Calculations on Ba2Sb in Fm-3m with rSCAN yield an E_f of -1.04 eV per atom.
Calculations on triclinic CsVOBrCl3 in P1, No. 1 with r2SCAN meta-GGA yield an E_f of -1.81 eV per atom.